According to TPSS, InGa₂Sb₃ [Imm2, #44] has a calculated VBM–CBM gap of 0.0 eV.
At the PBEsol level, Ti₂VMn₂Zn₃ [Amm2, #38] ((001)-plane biaxial strain: +3%) (remark: doubtful) shows a density of states within about 0.2 eV of the Fermi energy of 0.727 states/eV per atom, a spin polarisation near the Fermi level of 23.63 %, a largest atomic spin magnetic moment of 2.366 μB, an energy relative to the unstrained structure of 6.397 meV atom⁻¹ and an average in-plane stress (tensile positive) of 2.738 GPa.
According to r2SCAN, Ga₃SbN₄ [Cm, #8] has a hole effective mass m_h* harmonically averaged over directions of 0.883 m_0.
At the PET-OMat-S+D3(BJ) (machine-learned potential) level, Bi₃SbTe₆ [R3̄m, #166] shows a bulk modulus K of 38 GPa.
At the MACE-MPA-0+D3(BJ) (machine-learned potential) level, ordered Mg₂Ge₀.₅Sn₀.₅O₄ [P2/m, #10] shows an arithmetic mean of the Voigt and Reuss shear moduli of 90.08 GPa, a Hill-averaged Young's modulus of 223.8 GPa, a Hill-averaged Poisson ratio of 0.242, an isotropic aggregate V_P of 7.527 km s⁻¹, a polycrystalline shear wave velocity of 4.392 km s⁻¹ and an elastic Debye temperature θ_D of 660.6 K.
According to PBEsol, K2RuCl3Br3 [R3m] (+3% biaxial strain in the (0001) plane) has a density of states within about 0.2 eV of the Fermi energy of 0.658 states/eV per atom, a spin polarisation near the Fermi level of -99.96 % and a largest atomic spin magnetic moment of 1.400 μB.
At the PBEsol level, La5YO9 [Cm] (-1.2% biaxial strain in the (010) plane) shows a cell parameter a of 19.82 Å, a lattice parameter b of 3.918 Å, a cell parameter along the c axis of 5.921 Å, a D_calc of 6.696 g cm⁻³, a mean nearest-neighbor separation of 2.343 Å and a minimum distance from O to its nearest neighbors of 2.215 Å.
According to HSE06, ordered Hg₀.₅Zn₀.₅S₀.₈₇₅Se₀.₁₂₅ [P3m1, #156] (uniaxial strain ∥ [0001]: -4.5%, transverse dimensions constant) (remark: doubtful: it includes the strain energy of another functional's geometry) has an energy relative to the unstrained structure of 6.592 meV atom⁻¹.
According to SevenNet-0 (machine-learned potential), PbCaRu2O6 [I-42m] (remark: without LO-TO splitting) has a highest phonon wavenumber at q = 0 (without LO–TO splitting) of 558 1/cm.
At the SevenNet-l3i5 (machine-learned potential) level, WNbCuAl₅ [P4/mmm, #123] shows a lowest Γ-point phonon frequency excluding acoustic modes (imaginary reported as negative) of 67.02 1/cm.
At the PBE+U level, K₄CoSi₂O₇ [P1̄, #2] shows a cell parameter a of 6.198 Å, a lattice parameter b of 6.874 Å and a cell parameter along the c axis of 7.015 Å.
According to PBEsol, PdAgCu₂ [P4/mmm, #123] ((001)-plane biaxial strain: -0.75%) has a V/N of 13 Å³/atom.